First-principles data

When tetragonal Ni$_9$V$_2$Ti (space group P4/mmm) is calculated with r2SCAN + spin-orbit coupling, the orbital moments (spins along a, V) is -0.011 μB. When Tl2RuBr2Cl4 (space group C2/m) is calculated with r2SCAN + spin-orbit coupling, the orbital moments (spins along b, Ru) is 0.138 μB, the orbital moments (spins along b, Br) is 0.016 μB and the orbital moments (spins along [−0.15 0 1], Ru) is 0.112 μB. When gold-197 Mössbauer spectra of hexagonal Al$_2$AuHf$_6$ (space group P$\bar{6}$2m) is calculated with r²SCAN, the quadrupole splitting (Au) is 4.68 mm/s, the field gradient Vzz (Au) is 44.1 ×10²¹ V/m² and the field gradient's asymmetry (Au) is 0.00. We ran r2SCAN + spin-orbit coupling on tetragonal Mn$_2$BaC$_2$ (space group I4/mmm) and found that its orbital moments (spins along a, Mn) is 0.004 μB. When orthorhombic PtNi (space group Pmmn) is calculated with r2SCAN + spin-orbit coupling, the magnetic anisotropy energy is 1.3 meV per magnetic atom. When löllingite (iron diarsenide) is calculated with HSE06 + spin-orbit coupling, the undoped Seebeck coefficient (600 K) is 391 μV/K and the undoped Seebeck coefficient (900 K) is 245 μV/K. We ran r²SCAN on gold-197 Mössbauer spectra of tetragonal Ga$_4$AuPd$_3$Y$_2$ (space group P$\bar{4}$m2) and found that its quadrupole splitting (Au) is 0.09 mm/s. When orthorhombic mercury(II) iodide nitrate (space group Pnma) is calculated with r2SCAN+rVV10, the quadrupole coupling size (N) is 0.111 MHz and the highest NQR line (N) is 0.091 MHz.